Computed values

## BaMgBiH (space group P4/nmm), (101) surface plane, thickness t = 8.4 Å
HSEsol results
theoretical lowest direct band-gap energy E_dir: 1.722 eV

## In3Se2 (space group Fdd2), (100) surface plane, thickness t = 12.1 Å
r2SCAN results
remark: doubtful: the gap is so narrow that the bands may be crossed or inverted
theoretical lowest direct band-gap energy E_dir: 0.093 eV

## AsSBr (space group P2_1/m), ultrathin sheet, N = 2 layers
r²SCAN+D3(BJ) results
theoretical lowest direct band-gap energy E_dir: 1.706 eV

## dimagnesium silicate (space group Fddd), (010) surface plane, thickness t = 4.7 Å
r2SCAN results
theoretical lowest direct band-gap energy E_dir: 4.239 eV
experimental value: bulk Mg2SiO4 (forsterite, Pnma): band gap = 8.4 eV (single crystal)

## ordered In0.5Ga0.5S0.5Te0.5 (space group R3m), ultrathin sheet, N = 2 layers
HSE06+D3 results
theoretical lowest direct band-gap energy E_dir: 1.786 eV
hole effective mass (harmonic mean over directions): 3.022 m₀

## ZrTi2Sn2S10 (space group C2/m), sheet, 2 layers
HSE06+D3(BJ) results
theoretical lowest direct band-gap energy E_dir: 1.742 eV
hole effective mass (harmonic mean over directions): 0.439 m₀

## YMoN3 (space group Ama2)
r²SCAN-L results
theoretical lowest direct band-gap energy E_dir: 1.472 eV

## CuGa2AsTe2 (space group I-4m2), (100) surface plane, thickness t = 8.3 Å
PBEsol results
remark: doubtful: the gap is so narrow that the bands may be crossed or inverted
theoretical lowest direct band-gap energy E_dir: 0.036 eV

## Ba2CdP2 (space group Cmc2_1), (100) surface plane, thickness t = 4.4 Å
PBEsol results
theoretical lowest direct band-gap energy E_dir: 1.111 eV

## BaAg2HfSe4 (space group I222), (001) surface plane, thickness t = 12.8 Å
HSE06 results
theoretical lowest direct band-gap energy E_dir: 2.133 eV

## ordered Mg0.4Zn0.6S0.2Se0.8 (space group Imm2)
HISS results
theoretical lowest direct band-gap energy E_dir: 3.249 eV
hole effective mass (harmonic mean over directions): 0.504 m₀

## RhAsS (space group P2_13)
HSEsol results
theoretical lowest direct band-gap energy E_dir: 2.252 eV

## RbNbAsO5Cl (space group P4/nmm), (100) surface plane, thickness t = 6.7 Å
HSE03 results
theoretical lowest direct band-gap energy E_dir: 4.903 eV

## ZnTe (space group R-3m)
LDA (VWN) results
theoretical lowest direct band-gap energy E_dir: 0.610 eV
experimental value: ZnTe (F-43m): band gap = 2.2 eV (approximate)

## YCuS2 (space group Pnma)
SOGGA results
theoretical lowest direct band-gap energy E_dir: 1.719 eV

## CsGeTaS5 (space group P-1), (100) surface plane, thickness t = 13.2 Å
HSE12 results
theoretical lowest direct band-gap energy E_dir: 2.536 eV

## yttrium monoaluminate (space group Pmc2_1), (010) surface plane, thickness t = 11.3 Å
vdW-DF results
theoretical lowest direct band-gap energy E_dir: 3.745 eV

## Cd3Se2Te (space group Imm2), (010) surface plane, thickness t = 13.2 Å
HISS results
theoretical lowest direct band-gap energy E_dir: 2.076 eV

## lanthanum orthotantalate (space group Cmc2_1), (110) surface plane, thickness t = 3.8 Å
HSE06 results
theoretical lowest direct band-gap energy E_dir: 5.578 eV

## NaTlO2 (space group I4_1/amd), (101) surface plane, thickness t = 12.8 Å
HSE06 results
theoretical lowest direct band-gap energy E_dir: 2.330 eV

## WSTe (space group P6_3mc)
HSE06@PBE results
theoretical lowest direct band-gap energy E_dir: 1.995 eV

## ordered In0.4Al0.6P0.8Sb0.2 (space group R3m), (11-20) surface plane, thickness t = 4.1 Å
sX-LDA results
theoretical lowest direct band-gap energy E_dir: 2.271 eV

## Ca3InN3 (space group Cmcm), (001) surface plane, thickness t = 7.5 Å
HSE06 results
theoretical lowest direct band-gap energy E_dir: 1.156 eV

## K2Sn3Te5 (space group C2/m), (010) surface plane, thickness t = 9.0 Å
HISS results
theoretical lowest direct band-gap energy E_dir: 0.597 eV

## HfTeH2 (space group R3m), (11-20) surface plane, thickness t = 7.1 Å
sX-LDA results
theoretical lowest direct band-gap energy E_dir: 1.346 eV

## KAuO2 (space group Cmcm), (100) surface, 4.3 Å film
r2SCAN results
theoretical lowest direct band-gap energy E_dir: 2.303 eV

## ScInAlN3 (space group C2/c), (010) surface plane, thickness t = 9.3 Å
HSE06 results
theoretical lowest direct band-gap energy E_dir: 0.690 eV

## LaSnSbO6 (space group P312), (11-20) surface plane, thickness t = 10.7 Å
HSE06 results
theoretical lowest direct band-gap energy E_dir: 4.064 eV

## Sc4CSn2 (space group I4/mmm), (001) surface, 14.8 Å film
HSE06 results
theoretical lowest direct band-gap energy E_dir: 0.259 eV

## RuAl2 (space group Fddd)
HSE06 results
theoretical lowest direct band-gap energy E_dir: 1.720 eV

## CaAlSiH (space group P3m1), (11-20) surface plane, thickness t = 10.3 Å
HSE12 results
theoretical lowest direct band-gap energy E_dir: 1.583 eV

## Cs4BeP2 (space group R-3m), (10-10) surface plane, thickness t = 8.6 Å
HSE06 results
theoretical lowest direct band-gap energy E_dir: 0.623 eV